DFT results

TiSe (titanium monoselenide) [Pnma, orthorhombic], (100) facet, 9.6 Å film / DFT (LDA) (remark: doubtful: the cells may differ in a second way, such as a distortion that only some of them made, so their differences needn't come from the stated change) / density of states within about 0.2 eV of the Fermi level: 0.805 states/eV per atom
hafnium tungsten oxide HfWO4 [Cmmm, orthorhombic] / DFT-PBEsol / density of states within about 0.2 eV of the Fermi level: 0.713 states/eV per atom
lithium titanium oxide LiTiO2, film, in (001) orientation,, about 8 Å thick / WC / density of states within about 0.2 eV of the Fermi level: 0.232 states/eV per atom
In2Ga2SbP3 [Cmm2] / WC / energy of mixing from In4SbP3 and Ga4SbP3 in the P-43m structure: 17.24 meV/atom